Li2NiPdCd2In2 (P-4m2) by DFT-r2SCAN → principal EFG component V_zz at the Cd site -0.82 ×10²¹ V/m², η_Q(Cd) 0.64, principal EFG component V_zz at the In site -1.37 ×10²¹ V/m², η_Q(In) 0.83, size of the In NMR quadrupolar coupling C_Q 25.6 MHz, highest-frequency In NQR line 4.02 MHz
Mg6Sn2N (Fm-3m) by DFT-r2SCAN → mean Mg Bader volume 7.5 Å3, mean Sn Bader volume 52.9 Å3, mean N Bader volume 20.7 Å3